formula & space group & system & functional & remark & result \\
\hline
Sc-Ag-Ga compound ScAg2Ga2 & I4/mmm, no. 139 & in the YAg2Ga2 lattice & PET-MAD-S 1.6 (machine-learned potential) & without LO-TO splitting & highest phonon wavenumber at q = 0 (without LO–TO splitting) 271 cm⁻¹ \\
BaZnTe2O7 & Ama2, no. 40 & -1% (001) biaxial strain & GGA-PBEsol & - & E_strain 1.727 meV per atom; average of the two in-plane principal stresses (tension taken as positive) -1.979 GPa \\
Mg2HfO4 & Pbam & - & r²SCAN & - & atomic volume 11.3 A^3/atom \\
dihafnium selenide (Hf2Se) & P63/mmc, no. 194 & - & GGA-PBEsol & - & density of states N(E) averaged over approximately EF ± 0.2 eV 0.395 states/eV per atom \\